Simulation summary

r2SCAN run on Li2PtSb (space group F-43m) finished: D(E) averaged from about 0.2 eV below to about 0.2 eV above EF = 0.291 states/eV per atom, average vF = 8.567 10⁵ m/s, Drude ħω_p (rms average over x, y and z) = 6.199 eV, product of resistivity and electron mean free path, averaged over directions = 11.60 10⁻¹⁶ Ω m²
r2SCAN run on Na3O4F (space group I4/mmm) finished: D(E) averaged from about 0.2 eV below to about 0.2 eV above EF = 0.845 states/eV per atom
LDA run on PdAgN2 (space group R-3m) finished: D(E) averaged from about 0.2 eV below to about 0.2 eV above EF = 0.890 states/eV per atom, average vF = 2.480 10⁵ m/s
HSEsol run on LaScPt2Zn (space group I-4m2), -1.5% biaxial strain in the (001) plane finished: D(E) averaged from about 0.2 eV below to about 0.2 eV above EF = 0.477 states/eV per atom, energy difference ΔE with respect to the unstrained lattice = 3.865 meV atom⁻¹, mean in-plane stress σ∥ (positive = tensile) = -2.297 GPa